First-principles data

Crystal	Case	Method	Remark	d_max(Co-O) within the adsorbate [Å]	d_max(C-O) within the adsorbate [Å]
Co(acac)2 adsorbed on Si-terminated CoSi2(111) precovered with 8.1 H per nm²	1.49 nm² cell, acac: acetylacetonate	rev-vdW-DF2	the layer has a lower arrangement that the search missed	2.09	1.48